Calculated properties

We ran r²SCAN on CeOTe (F-43m) (remark: doubtful) and found that its electron effective mass is 4.34 electron masses.
When SiC (α, P63mc) is measured, the electron mass is 0.6 m_e (averaged effective mass). When 39R-SiC (R3m) is calculated with GGA-PBEsol, the electron effective mass is 0.47 electron masses.
We ran r²SCAN on Pb3Zr2O7 (lead zirconium oxide) (I4/mmm) (at 6 GPa) and found that its electron effective mass is 0.42 electron masses.
We ran rev-vdW-DF2 on SnSi5Ge6 (Cm) (+1% [010] uniaxial strain, lateral dimensions fixed) and found that its electron effective mass is 0.28 electron masses.
When KBiO2 (potassium bismuth oxide) (R-3m) (at 5 GPa) is calculated with r²SCAN, the electron effective mass is 0.36 electron masses.
We ran GGA-PBEsol on BaPbHf2O6 (P4/mmm) (+1.8% shear strain between [100] and [001]) (remark: doubtful) and found that its electron effective mass is 0.84 electron masses.
We ran LDA on ScSbSe2Te (R3m) and found that its electron effective mass is 0.49 electron masses.
We ran WC on MgCd2Zn2S5 (R3m) (at 4 GPa) and found that its electron effective mass is 0.18 electron masses.